{"compound": "bulk GaAs (F-43m) in which 3.12% of the gallium sites are occupied by silicon (impurity density 6.9×10²⁰ cm⁻³)", "system": "periodic neutral impurities, r2SCAN lattice of the undoped host, spin-orbit coupling neglected", "method": "LAK on r2SCAN geometries", "remark": "not checked against measurements", "rms electron–impurity matrix element times supercell volume at momentum transfer 0.96 Å⁻¹, 0.42 eV from the band edge [eV Å³]": 77}
{"compound": "InGaZnO4 (R3m) with Ti on 25% of the Zn sites (3.1×10²¹ cm⁻³)", "system": "crystal with Ga and Zn in separate layers, periodic array of neutral dopants, at the undoped r2SCAN lattice, no spin-orbit coupling", "method": "TASK on r2SCAN geometries", "remark": "not checked against measurements; dopant states pin the Fermi level, so the carrier count is an estimate", "rms electron–impurity matrix element times supercell volume at momentum transfer 1.12 Å⁻¹, 2.69 eV from the band edge [eV Å³]": 12}
{"compound": "β-Ga2O3 (C2/m) with Al on 2.5% of the Ga sites (9.5×10²⁰ cm⁻³)", "system": "periodic array of neutral dopants, site beside 6 O, at the undoped r2SCAN lattice, site symmetry m, no spin-orbit coupling", "method": "LAK on r2SCAN geometries", "remark": "not checked against measurements; another form is close in energy, and other methods may prefer it", "rms electron–impurity matrix element times supercell volume at momentum transfer 0.67 Å⁻¹, 1.19 eV from the band edge [eV Å³]": 25}
{"compound": "SnO2 (P42/mnm) with Si on 4.17% of the Sn sites (1.1×10²¹ cm⁻³)", "system": "periodic array of neutral dopants, at the undoped r2SCAN lattice, no spin-orbit coupling", "method": "r2SCAN", "remark": "not checked against measurements", "rms electron–impurity matrix element times supercell volume at momentum transfer 0.65 Å⁻¹, 1.50 eV from the band edge [eV Å³]": 51}
{"compound": "rhombohedral InGaZnO4 (R3m) with Zr substituting for 11.1% of the Zn (1.4×10²¹ dopants per cm³)", "system": "gallium and zinc occupying different crystal layers, neutral dopant superlattice, r2SCAN cell parameters of the undoped host, SOC excluded", "method": "r2SCAN", "remark": "not checked against measurements", "rms electron–impurity matrix element times supercell volume at momentum transfer 0.73 Å⁻¹, 1.51 eV from the band edge [eV Å³]": 6}
{"compound": "InGaZnO4 (R3m) doped with silicon to 7.7×10²⁰ atoms/cm³ (6.25% of the indium sites)", "system": "gallium and zinc occupying different crystal layers, neutral dopant superlattice, r2SCAN cell parameters of the undoped host, SOC excluded", "method": "TASK on r2SCAN geometries", "remark": "not checked against measurements", "rms electron–impurity matrix element times supercell volume at momentum transfer 0.60 Å⁻¹, 1.09 eV from the band edge [eV Å³]": 24}
{"compound": "ZnO (hexagonal, P63mc) with 6.25% Hf occupancy on the Zn site (2.6×10²¹ cm⁻³)", "system": "periodic neutral impurities, r2SCAN lattice of the undoped host, spin-orbit coupling neglected", "method": "TASK on r2SCAN geometries", "remark": "not checked against measurements", "rms electron–impurity matrix element times supercell volume at momentum transfer 0.60 Å⁻¹, 1.05 eV from the band edge [eV Å³]": 33}
{"compound": "bulk SiGe (F-43m) in which 3.12% of the germanium sites are occupied by carbon (impurity density 7.3×10²⁰ cm⁻³)", "system": "neutral dopants arranged periodically in an ordered alloy, fixed undoped r2SCAN cell, without spin-orbit interaction", "method": "HSE06 on r2SCAN geometries", "remark": "not checked against measurements", "rms electron–impurity matrix element times supercell volume at momentum transfer 0.57 Å⁻¹, 0.04 eV from the band edge [eV Å³]": 42}
{"compound": "rhombohedral InGaZnO4 (R3m) with La substituting for 25% of the In (3.1×10²¹ dopants per cm³)", "system": "gallium and zinc occupying different crystal layers, neutral dopant superlattice, r2SCAN cell parameters of the undoped host, SOC excluded", "method": "LAK on r2SCAN geometries", "remark": "not checked against measurements", "rms electron–impurity matrix element times supercell volume at momentum transfer 1.12 Å⁻¹, 2.69 eV from the band edge [eV Å³]": 17}
{"compound": "β-Ga2O3 (C2/m) with Ti on 4.17% of the Ga sites (1.6×10²¹ cm⁻³)", "system": "periodic array of neutral dopants, site beside 6 O, at the undoped r2SCAN lattice, site symmetry m, no spin-orbit coupling", "method": "TASK on r2SCAN geometries", "remark": "not checked against measurements", "rms electron–impurity matrix element times supercell volume at momentum transfer 0.67 Å⁻¹, 1.21 eV from the band edge [eV Å³]": 64}
{"compound": "InGaZnO4 (R3m) with S on 6.25% of the O sites (3.1×10²¹ cm⁻³)", "system": "crystal with Ga and Zn in separate layers, periodic array of neutral dopants, site beside 1 Ga and 3 Zn, at the undoped r2SCAN lattice, site symmetry 3m, no spin-orbit coupling", "method": "LAK on r2SCAN geometries", "remark": "not checked against measurements; another form is close in energy, and other methods may prefer it", "rms electron–impurity matrix element times supercell volume at momentum transfer 1.12 Å⁻¹, 2.69 eV from the band edge [eV Å³]": 34}
{"compound": "tetragonal SnO2 (P42/mnm) doped with 5.7×10²⁰ cm⁻³ Ta (2.08% of the Sn sites)", "system": "periodic neutral impurities, r2SCAN lattice of the undoped host, spin-orbit coupling neglected", "method": "TASK on r2SCAN geometries", "remark": "not checked against measurements", "rms electron–impurity matrix element times supercell volume at momentum transfer 0.57 Å⁻¹, 1.07 eV from the band edge [eV Å³]": 50}